Calculated properties

r²SCAN with semicore states predicts that an O atom (bonded to 2 In, 1 Ga and 1 Zn at 1.87 to 2.39 Å) in reduced-density amorphous InGaZnO<sub>4</sub> (ρ = 4.75 g cm⁻³) (sample 7, generated by quenching, no defect introduced) (remark: such values missed their lab check; a learned potential made the glass) has a ¹⁷O quadrupole coupling constant (C_Q) of 4.32 MHz.